Simulation summary

compound; system; theory; carbon-13 contact hyperfine coupling [MHz]; axial component b of the carbon-13 hyperfine tensor (A∥ = a + 2b) [MHz]; atomic spin population (Voronoi partitioning) [electrons]; s contribution to the site's PAW-sphere spin magnetisation [electrons]; spin-up minus spin-down p occupation in the atom's PAW sphere [electrons]
4H-SiC; missing carbon atom paired with arsenic substituting for silicon (V_{C}–As_{Si}), 4H polytype, charge 0, spin 1/2, on the hexagonal site of Si and the quasi-cubic site of C, about Cs symmetry, nucleus: C with 4 Si at 1.88 to 1.89 Å, 1.88 Å from the atom with the most spin; hybrid DFT (HSE06); 33.0; 3.92; 0.045; 0.005; 0.019